r²SCAN-D4//ωB97X-D3(BJ) run on gaseous HfCp(OMe)2, name: (cyclopentadienyl)dimethoxohafnium (remark: not checked against measurements; more diffuse functions might bind the anion more; the ion is at best metastable) finished: adiabatic electron affinity = -0.01 eV, anion vertical detachment energy = 0.03 eV
PBE0-D3(BJ)//ωB97X-D3(BJ) run on gaseous InMe3(PMe3), name: trimethyl(trimethylphosphine)indium (remark: not checked against measurements; the ion is at best metastable; a dipole-bound anion wouldn't show in this basis) finished: adiabatic electron affinity (the anion is in loosely held pieces) = -0.30 eV